Simulation summary

* rhombohedral ordered Rb₀.₅Li₀.₅TaO₃ [R3], on the lattice of KLiTa2O6: mBJ mean electron mass 0.76 electron masses
* elpasolite Cs2LiYCl6 [Fm-3m], +2% uniaxial strain along [110]: GLLB-SC mean electron mass 1.34 electron masses
* rhombohedral Br₃H₃Sc₂ [R32]: vdW-DF-cx mean electron mass 0.83 electron masses
* cubic Ge₄PdPt₃Ti₄ [P4̄3m]: DFT (PBEsol) mean electron mass 0.54 electron masses
* monoclinic silicon(IV) oxide (SiO₂) [C2/c]: GLLB-SC mean electron mass 0.58 electron masses [measured: SiO2 (amorphous): electron mass = 0.5 m_e (film, tunnelling effective mass, thermally grown thin oxide, Fowler-Nordheim tunnelling)]
* monoclinic scandium orthotantalate (ScTaO₄) [P2₁], +3% biaxial strain in the (100) plane: DFT (LDA) mean electron mass 1.55 electron masses
* trigonal ordered Ga₀.₅Al₀.₅N [P3m1], -2.4% biaxial strain in the (0001) plane: DFT (PBE) mean electron mass 0.25 electron masses
* monoclinic PtS₈SnZr₂ [C2/m], +1.2% biaxial strain in the (100) plane: GFN1-xTB (tight binding) (remark: doubtful: the gap is so narrow that the bands may be inverted) mean electron mass 0.53 electron masses
* Ga4Te2SeS [P3m1]: r²SCAN+D3(BJ) mean electron mass 0.13 electron masses
* monoclinic Ge₂O₆Ti [C2], +3% uniaxial strain along [001]: DFT (PBEsol) mean electron mass 1.43 electron masses
* orthorhombic Ge₂N₂O [Imm2], -3% uniaxial strain along [010]: PBE+D3 mean electron mass 0.33 electron masses
* monoclinic CdIn₂Se₂Te₂ [C2]: mBJ mean electron mass 0.19 electron masses
* monoclinic titanium orthosilicate (TiSiO₄) [P2₁/c]: DFT (PBEsol) mean electron mass 1.50 electron masses
* cubic rubidium calcium tribromide: DFT (LDA) mean electron mass 0.33 electron masses
* tetragonal ordered Ga₀.₅Al₀.₅Sb [P4̄m2]: PBE+D3 (remark: doubtful) mean electron mass 0.11 electron masses
* tetragonal PSN (Pb₂ScNbO₆) [P4/mmm]: DFT (PBE) (remark: doubtful) mean electron mass 0.44 electron masses
* K3SbS4 [Cmc21], -1% biaxial strain in the (001) plane: DFT (LDA) mean electron mass 0.46 electron masses
* trigonal Al₂As₄InSc [P3m1]: DFT (LDA) mean electron mass 0.92 electron masses
* WMo3Se2Te6 [Pm]: rev-vdW-DF2 (remark: doubtful) mean electron mass 0.51 electron masses
* HfZr2SiO8 [Pm]: DFT (r2SCAN) mean electron mass 0.76 electron masses
* rhombohedral GeO₆Sc₂Ti [R3]: DFT (LDA) (remark: doubtful) mean electron mass 2.41 electron masses
* calomel (mercury monochloride), +2% biaxial strain in the (100) plane, other dimensions held: r²SCAN+D3(BJ) (remark: doubtful) mean electron mass 0.78 electron masses
* tetragonal BrI₂PbRb [P4/mmm]: DFT (LDA) mean electron mass 0.17 electron masses
* MgCdZn4O6 [P2/m]: mBJ mean electron mass 0.31 electron masses
* rhombohedral LaO₆RuSr₂ [R3̄], +3% biaxial strain in the (11-20) plane: vdW-DF (remark: doubtful) mean electron mass 0.82 electron masses
* orthorhombic F₂OPb₂ [Cmmm]: DFT (r2SCAN) mean electron mass 0.24 electron masses
* cubic barium metatitanate, +2% biaxial strain in the (111) plane, other dimensions held: DFT (PBE) mean electron mass 0.62 electron masses [measured: unstrained BaTiO3 (phase not stated): electron mass = 10 m_e (smallest effective mass, slightly oxygen-deficient)]
* Ge4S2SeTe [Pm]: DFT (r2SCAN) mean electron mass 0.31 electron masses
* monoclinic Li₂O₂Pb [C2/c]: DFT (r2SCAN) mean electron mass 0.66 electron masses
* rhombohedral scandium orthoaluminate (ScAlO₃) [R32], +2% uniaxial strain along [0001], other dimensions held: DFT (PBEsol) mean electron mass 1.75 electron masses
* orthorhombic BeMg₂O₃ [Imm2]: DFT (PBE) mean electron mass 0.37 electron masses
* rhombohedral ordered ZnGa₀.₅Al₁.₅O₄ [R3̄m]: BLYP mean electron mass 0.34 electron masses